compound	symmetry	method	magnetic moment [μB per atom]
rhombohedral V4MoSe9S	R3m, #160	r2SCAN+rVV10	0.00